Simulation summary

Mn₂CrF₆ (#136) was studied in DFT-HSE06, where its calculated electronic band gap equals 3.24 eV.

Within r2SCAN+rVV10, PtSe (R-3m) is found to have a calculated electronic band gap of 0.00 eV.

Within DFT-HSE06, calcium dicarbide (#166) is found to have a calculated electronic band gap of 4.07 eV.

Within DFT-HSE06, BiSbTeSe₂ (#160) is found to have a calculated electronic band gap of 0.73 eV. As measured, BiSbTeSe2 (phase not stated) has a band gap of 0.3 eV (single crystal, approximate, bulk gap of topological insulator).

CsRb(NH₂)₂ (#6) was studied in DFT-HSE06, where its calculated electronic band gap equals 3.41 eV.

Within DFT-HSE06, piemontite (Ca₂MnAl₂Si₃O₁₂(OH)) is found to have a calculated electronic band gap of 3.46 eV.

Within DFT-HSE06, In2UBr2Cl4 (C2/m) is found to have a calculated electronic band gap of 3.02 eV.

NaCrPu₂N₄ (#63) was studied in DFT-HSE06, where its calculated electronic band gap equals 0.00 eV.